{"formula": "In₃P₂As", "sg": "P6₃mc, no. 186", "case": "neutral phosphorus on the arsenic site (PAs), relative to the pure elements, supercell of 36 atoms", "xc": "SG4", "E_form [eV]": -0.07}
{"formula": "ScCu5", "sg": "F-43m", "case": "neutral Cu vacancy (16-fold site), 48-atom cell, Cu-rich", "xc": "r2SCAN+D3(BJ)-ATM", "remark": "doubtful: a label or description may not fit the structure that was computed", "E_form [eV]": 1.41}
{"formula": "Ca3TaN3", "sg": "Cmcm", "case": "neutral Ta interstitial, 28-atom cell, from the pure elements", "xc": "DFT (LDA)", "remark": "doubtful: it includes the strain energy of another functional's geometry", "E_form [eV]": 4.31}
{"formula": "La2ScZrAs4", "sg": "P2/m", "case": "neutral La vacancy (site 2 of 2), 32-atom cell, from the pure elements", "xc": "BEEF-vdW", "remark": "doubtful: it includes the strain energy of another functional's geometry", "E_form [eV]": 4.22}
{"formula": "La₂Au₄Ga₃Sb", "sg": "P4̄m2, no. 115", "case": "neutral vacancy on the lanthanum sublattice (VLa), relative to the pure elements, supercell of 30 atoms", "xc": "BEEF-vdW", "remark": "doubtful: it includes the strain energy of another functional's geometry", "E_form [eV]": 3.51}
{"formula": "SrPt₃Ga₂", "sg": "P6/mmm, no. 191", "case": "neutral vacancy on the gallium sublattice (VGa), relative to the pure elements, supercell of 36 atoms", "xc": "r2SCAN+SOC", "remark": "doubtful: it includes the strain energy of another functional's geometry", "E_form [eV]": 1.99}
{"formula": "TaMoCuAl₈", "sg": "Cm, no. 8", "case": "neutral vacancy on the aluminum sublattice (VAl) (next to 8 Al, 2 Mo and 2 Ta), relative to the pure elements, supercell of 33 atoms", "xc": "DFT-HSE06", "remark": "doubtful: it includes the strain energy of another functional's geometry", "E_form [eV]": 2.17}
{"formula": "TlGaO₂", "sg": "Ima2, no. 46", "case": "neutral gallium self-interstitial (Gaᵢ), relative to the pure elements, supercell of 32 atoms", "xc": "PBEsol+D3(BJ)", "remark": "doubtful: it includes the strain energy of another functional's geometry", "E_form [eV]": 2.32}
{"formula": "RuBr3", "sg": "P63/mcm", "case": "neutral Cu interstitial, 24-atom cell, Ru-rich", "xc": "optB86b-vdW", "remark": "doubtful: it includes the strain energy of another functional's geometry", "E_form [eV]": 0.30}
{"formula": "In₂Ga₃As₄Sb", "sg": "I4̄m2, no. 119", "case": "neutral antimony on the gallium site (SbGa) (site 2 of 2), relative to the pure elements, supercell of 30 atoms", "xc": "vdW-DF2", "remark": "doubtful: it includes the strain energy of another functional's geometry", "E_form [eV]": 2.71}
{"formula": "BaZn2GaP", "sg": "I4mm", "case": "neutral Ga-on-Zn antisite, 25-atom cell, from the pure elements", "xc": "OFR2", "remark": "doubtful: it includes the strain energy of another functional's geometry", "E_form [eV]": 0.14}
{"formula": "KLaGeSe4", "sg": "P21", "case": "neutral La vacancy, 28-atom cell, from the pure elements", "xc": "vdW-DF-C09", "remark": "doubtful: it includes the strain energy of another functional's geometry", "E_form [eV]": 7.72}
{"formula": "Sr2AgGeSi2", "sg": "Fmmm", "case": "neutral Sr vacancy (next to 2 Ag, 2 Ge and 8 Si), 24-atom cell, from the pure elements", "xc": "DFT-HSE06", "remark": "doubtful: it includes the strain energy of another functional's geometry", "E_form [eV]": 3.54}
{"formula": "Hf₄ZrTiN₆", "sg": "P3, no. 143", "case": "neutral titanium on the hafnium site (TiHf) (site 1 of 2), relative to the pure elements, supercell of 36 atoms", "xc": "DFT-HSE06", "remark": "doubtful: it includes the strain energy of another functional's geometry", "E_form [eV]": 0.33}
{"formula": "Zn₂SeTe", "sg": "Pmm2, no. 25", "case": "neutral vacancy on the selenium sublattice (VSe) (site 2 of 2), relative to the pure elements, supercell of 24 atoms", "xc": "DFT (LDA)", "remark": "doubtful: it includes the strain energy of another functional's geometry", "E_form [eV]": 3.66}
{"formula": "CsCl-type uranium arsenide", "case": "neutral vacancy on the uranium sublattice (VU), supercell of 32 atoms, under arsenic-rich conditions", "xc": "PET-OMat-S (machine-learned potential)", "E_form [eV]": -0.73}
{"formula": "FeAlF₆", "sg": "R3̄, no. 148", "case": "neutral vacancy on the aluminum sublattice (VAl), relative to the pure elements, supercell of 32 atoms", "xc": "r2SCAN+rVV10", "remark": "doubtful: it includes the strain energy of another functional's geometry", "E_form [eV]": 14.20}
{"formula": "Zr₂RhNiCu₂In₂", "sg": "P4̄m2, no. 115", "case": "neutral vacancy on the nickel sublattice (VNi), relative to the pure elements, supercell of 32 atoms", "xc": "DFT-r2SCAN", "E_form [eV]": 1.09}
{"formula": "Zr2VSi2", "sg": "P4/mbm", "case": "neutral Zr vacancy, 30-atom cell, from the pure elements", "xc": "DFT-PBEsol", "E_form [eV]": 4.59}
{"formula": "Li₁₀N₃Br", "sg": "P6̄m2, no. 187", "case": "neutral vacancy on the lithium sublattice (VLi) (12-fold site), relative to the pure elements, supercell of 28 atoms", "xc": "MS2", "E_form [eV]": 2.46}
{"formula": "GaBP₂", "sg": "P4̄m2, no. 115", "case": "neutral hydrogen interstitial (Hᵢ), relative to the pure elements, supercell of 32 atoms", "xc": "DFT (LDA)", "remark": "doubtful: it includes the strain energy of another functional's geometry", "E_form [eV]": 1.03}
{"formula": "Ba₂Sr₃In₅Sn", "sg": "P6̄m2, no. 187", "case": "neutral tin on the indium site (SnIn) (10-fold site), relative to the pure elements, supercell of 33 atoms", "xc": "DFT-PBEsol", "E_form [eV]": -0.36}
{"formula": "Pd₅Au", "sg": "C2/m, no. 12", "case": "neutral carbon interstitial (Cᵢ), supercell of 36 atoms, under gold-rich conditions", "xc": "rev-vdW-DF2", "remark": "doubtful: it includes the strain energy of another functional's geometry", "E_form [eV]": 1.18}
{"formula": "Te₂Se", "sg": "R3m, no. 160", "case": "neutral vacancy on the tellurium sublattice (VTe) (6-fold site), supercell of 48 atoms, under tellurium-rich conditions", "xc": "HSE06+D3(BJ)", "remark": "doubtful: it includes the strain energy of another functional's geometry", "E_form [eV]": 0.91}